formula, symmetry, case, theory, remark, theoretical E_gap [eV]
SrSn2Si2, P-3m1, "+2.25% uniaxial strain along [0001], other dimensions held", GGA-PBEsol, -, 0.00
rhombohedral In4PAs3, No. 160, under 4 GPa pressure, GGA-PBEsol, doubtful: the gap is so narrow that the bands may be crossed or inverted, 0.09